evGW0 run on beryllium metaphosphate (P4₃2₁2, No. 96) finished: computed band gap = 10.27 eV